First-principles data

DFT-r2SCAN run on MgAg4Sn in F-43m finished: volume per atom = 19.6 Å^3/atom